DFT results

Calculations on Mo(CO)6 adsorbed on a full inhibitor layer of acetic acid (bound by AcOH → C2H3O2* + ½ H2; 7.4 per nm²), less one molecule per cell, on pristine W(110) (1.48 nm² cell) with r²SCAN+rVV10 (remark: not checked against measurements) yield a molecular adsorption energy (negative if bound) of -0.37 eV. Calculations on butanethiol adsorbed on pristine Ru(10-10) (0.92 nm² cell) with optB88-vdW//r²SCAN+rVV10 (remark: not checked against measurements; its electronic state is in doubt; r2SCAN+rVV10's magnetism here may be an artefact) yield a molecular adsorption energy (negative if bound) of -2.04 eV. Calculations on MoOF4 adsorbed on a full inhibitor layer of (dimethylamino)trimethylsilane (bound by SiMe3(NMe2) + H* → SiC3H9* + C2H7N; 2.8 per nm²), less one molecule per cell, on amorphous SiO<sub>2</sub> with 4.1×10¹⁴ OH/cm² (1.45 nm² cell) with rev-vdW-DF2//r²SCAN+rVV10 (remark: not checked against measurements; one patch of a glass that a learned potential made; the slab has a lower form) yield a molecular adsorption energy (negative if bound) of -0.63 eV. Calculations on MoCl5 adsorbed on a full inhibitor layer of trimethoxy(phenyl)silane (bound by SiPh(OMe)3 → SiC9H13O3* + ½ H2; 1.3 per nm²), less one molecule per cell, on pristine Mo(110) (1.54 nm² cell) with r²SCAN+rVV10 (remark: not checked against measurements; a better pose may have been missed; the adsorbed precursor is ionized, so this holds only at about one per cell) yield a molecular adsorption energy (negative if bound) of -1.32 eV. Calculations on SiCl4 adsorbed on bare Si(100), with buckled dimers (p(2×2)) (1.18 nm² cell) with r²SCAN+rVV10 yield a molecular adsorption energy (negative if bound) of -0.42 eV. Calculations on H2 adsorbed on Cu(100), with half a layer of Cl in fourfold hollows (c(2×2)) (1.01 nm² cell) with optB88-vdW//r²SCAN+rVV10 (remark: not checked against measurements) yield a molecular adsorption energy (negative if bound) of -0.07 eV. With rev-vdW-DF2//r²SCAN+rVV10, we obtain for tricarbonyl(trimethylenemethane)ruthenium adsorbed on a full inhibitor layer of aniline (bound by aniline + OH* → C6H6N* + H2O; 4.2 per nm²), less one molecule per cell, on Cu2O(100) with 5.6 bridging OH per nm² (a model of copper's native oxide) (1.43 nm² cell) (remark: not checked against measurements) a molecular adsorption energy (negative if bound) of -0.48 eV. Calculations on MoO2Cl2 adsorbed on a full inhibitor layer of acetic acid (bound by AcOH → C2H3O2* + ½ H2; 6.8 per nm²), less one molecule per cell, on pristine Co(0001) (1.47 nm² cell) with r²SCAN+rVV10 (remark: not checked against measurements; the inhibitors move aside, over an unknown barrier) yield a molecular adsorption energy (negative if bound) of -1.68 eV. Calculations on tricarbonyl(1,3-cyclohexadiene)ruthenium adsorbed on a full inhibitor layer of bis(dimethylamino)dimethylsilane (bound by SiMe2(NMe2)2 → SiC4H12N* + C2H6N*; 1.1 per nm²), less one molecule per cell, on bare TiN(100) surface (1.78 nm² cell) with r²SCAN+rVV10 (remark: not checked against measurements) yield a molecular adsorption energy (negative if bound) of -1.12 eV. With HSE06-D3(BJ)//r²SCAN+rVV10, we obtain for dimethylbis(methylcyclopentadienyl)hafnium adsorbed on a full inhibitor layer of acetic acid (bound by AcOH + NH2* → C2H3O2* + NH3; 4.3 per nm²) on non-crystalline Si<sub>3</sub>N<sub>4</sub> with 4.3 surface NH<sub>2</sub> and 4.3 surface NH per square nanometer (1.16 nm² cell) (remark: not checked against measurements; one patch of a glass that a learned potential made; the slab has a lower form) a molecular adsorption energy (negative if bound) of -0.99 eV. With ωB97M-V//r²SCAN+rVV10, we obtain for tetrakis(ethylmethylamido)hafnium adsorbed on m-ZrO<sub>2</sub>(-111) hydroxylated with 4.5 bridging OH nm⁻² (1.33 nm² cell) (remark: not checked against measurements; includes a rearrangement of the surface) a molecular adsorption energy (negative if bound) of -2.67 eV. Calculations on FC6H4NH2 adsorbed on amorphous Al<sub>2</sub>O<sub>3</sub> with 7.2×10¹⁴ OH/cm² (1.11 nm² cell) with rev-vdW-DF2//r²SCAN+rVV10 (remark: not checked against measurements; one patch of a glass that a learned potential made; the slab has a lower form) yield a molecular adsorption energy (negative if bound) of -1.30 eV. With optB88-vdW//r²SCAN+rVV10, we obtain for bis(ethylcyclopentadienyl)ruthenium adsorbed on a full inhibitor layer of aniline (bound by aniline + OH* → C6H6N* + H2O; 4.2 per nm²) on amorphous HfO<sub>2</sub> with 6.7×10¹⁴ OH/cm² (1.19 nm² cell) (remark: not checked against measurements; one patch of a glass that a learned potential made) a molecular adsorption energy (negative if bound) of -1.01 eV. With HSE06-D3(BJ)//r²SCAN+rVV10, we obtain for tetrakis(dimethylamido)titanium adsorbed on a full inhibitor layer of butanethiol (bound by BuSH + OH* → C4H9S* + H2O; 2.7 per nm²), less one molecule per cell, on amorphous TiO<sub>2</sub> with 4.1×10¹⁴ OH/cm² (1.46 nm² cell) (remark: not checked against measurements; one patch of a glass that a learned potential made) a molecular adsorption energy (negative if bound) of -1.60 eV.